{"compound": "monoclinic MgTe4Y2", "space_group": "C2/m", "method": "HISS", "calculated Eg (direct) [eV]": 2.057}
{"compound": "tetragonal CdMg2S5Zn2(100) surface", "space_group": "I-4m2", "system": "5.9 Å film", "method": "HSEsol", "calculated Eg (direct) [eV]": 3.316}
{"compound": "germanium(II) telluride", "system": "film with its surfaces parallel to the (100) planes, about 12 Å thick", "method": "HSE06", "calculated Eg (direct) [eV]": 0.754}